Computed values

According to r²SCAN, a neutral vacant Ga site (site 4 of 7) in Ga₇NP₂As₄ (#1) (28-atom host supercell) has a calculated highest occupied to lowest unoccupied eigenvalue gap of 0.000 eV.